First-principles data

[SCAN+rVV10] tetragonal Ba₂ScLiO₄ in P4/mmm: electron band mass = 0.58 m0
[GGA-PBEsol] Mg4ZnS2SeTe2 in Cm: electron band mass = 0.19 m0
[PBEsol+U] SrLa2TiO6 in R-3 (remark: doubtful): electron band mass = 1.86 m0
[r2SCAN+rVV10] Cu2AlBSe4 in I-4: electron band mass = 0.16 m0
[r2SCAN+D3(BJ)] monoclinic YScInGaN₄ in Pm: electron band mass = 0.26 m0
[LDA+U] tetragonal YScV₂O₈ in I-4: electron band mass = 2.17 m0
[r2SCAN+SOC] AuAgF6 in R-3: electron band mass = 1.34 m0
[mTASK] rhombohedral YInO₃ in R3c: electron band mass = 0.44 m0
[LDA+SOC] Rb2K2BeAs2 in R-3m: electron band mass = 0.25 m0
[r²SCAN] orthorhombic NaO₂Cl in Cmcm: electron band mass = 1.02 m0
[r2SCAN+SOC] rhombohedral CdAt₂ in R-3m: electron band mass = 0.12 m0
[TM] LiYRhSb in F-43m: electron band mass = 0.42 m0
[r2SCAN+D3(BJ)+SOC] tetragonal CuInCl₄ in I-4: electron band mass = 0.48 m0
[r2SCAN-L] trigonal Ag₂NaTa₃O₉ in P-3m1 (remark: doubtful): electron band mass = 0.44 m0
[HSE] orthorhombic Sc₂YN₃ in Cmcm: electron band mass = 0.25 m0
[GGA-PBEsol] monoclinic LiCuGa₂Se₂S₂ in C2: electron band mass = 0.16 m0
[r²SCAN] rhombohedral SnGe₃Si₆ in R3m (remark: doubtful: the gap is so narrow that the bands may be inverted): electron band mass = 0.28 m0
[optPBE-vdW] rhombohedral BaSrSTe in R3m: electron band mass = 0.42 m0
[GGA-PBEsol] ScInN2 in Cmmm: electron band mass = 0.19 m0
[M06-SX] monoclinic In₂AlSbAs₂ in Cm: electron band mass = 0.06 m0
[GGA-PBEsol] monoclinic Sr₂ZnCdO₂Te₂ in Cm: electron band mass = 0.19 m0
[TM] CsKPdGe2 in P-6m2: electron band mass = 0.31 m0
[mBEEF] In4AlP5 in Imm2 (remark: doubtful: the cell isn't fully relaxed): electron band mass = 0.12 m0
[LDA] rhombohedral CdHgZn₂S₄ in R3m: electron band mass = 0.09 m0
[GGA-PBEsol] rhombohedral ScNaSSe in R3m: electron band mass = 0.90 m0
[AM05] tetragonal Mg₃BN₃ in P4/mmm (remark: doubtful: the gap is so narrow that the bands may be inverted): electron band mass = 0.24 m0
[r2SCAN+D3(BJ)-ATM+SOC] ScAlCl6 in C2 (remark: doubtful): electron band mass = 3.04 m0
[r²SCAN] Fr2Rb3KH6 in Cm (remark: doubtful): electron band mass = 0.45 m0
[HISS] orthorhombic LaAlSe₂ in Pmn2₁: electron band mass = 0.68 m0
[r2SCAN+D3(BJ)] orthorhombic Be₄Se₃O in Amm2: electron band mass = 0.41 m0
[LDA] trigonal SrMgPCl in P3m1: electron band mass = 0.55 m0
[optB86b-vdW] tetragonal Ti₂Rh₂BiAs in P-4m2 (remark: doubtful): electron band mass = 0.69 m0